{"formula": "surface reaction MoOF4_ads → MoOF3_ads + F_ads on Mo(110) with 10.7 × 10¹⁴ cm⁻² of preadsorbed Si", "case": "periodic surface cell of 1.12 square nanometres", "xc": "harmonic transition-state theory on optB88-vdW//rev-vdW-DF2", "remark": "the same calculation in rev-vdW-DF2 missed its lab check on clean surfaces' barriers; may be too fast, as any rise to the separated fragments isn't counted", "log10(k_f/s⁻¹) at 200 °C": 11.1, "log10(k_f/s⁻¹) at 300 °C": 11.3, "log10(k_f/s⁻¹) at 400 °C": 11.4, "log10 γ at 300 °C, γ = reaction probability per gas-surface collision": 0.0}
{"formula": "CCHCC(O)CH2CH2CC(ads) → CCCH2CH2CO(ads) + CCHC(ads) on Ir(100)", "xc": "harmonic transition-state theory on RPBE//rev-vdW-DF2", "log10(k_f/s⁻¹) at 200 °C": 3.1, "log10(k_f/s⁻¹) at 300 °C": 4.9, "log10(k_f/s⁻¹) at 400 °C": 6.2, "lg(k_rev/s⁻¹) at 300 °C, site-normalised, unit coverages": 6.4}